unsupported (101) nanosheet comprising 8 cationic layers of orthorhombic Pca21-Hf<sub>0.5</sub>Zr<sub>0.5</sub>O<sub>2</sub>, polar axis along c, alternating Hf/Zr layers, 3 extra O per 37 Å² on each face, bound as peroxide by r2SCAN+rVV10 (remark: not checked against measurements; includes the effect of the field from its faces' net charge) -> excess stress per surface in the direction of the 5.04 Å cell edge (positive values tensile) -1.81 N/m, excess stress per surface transverse to the 5.04 Å cell edge (positive values tensile) 3.87 N/m, magnitude of the shear component of the excess stress per face along the 5.04 Å axis 0.62 N/m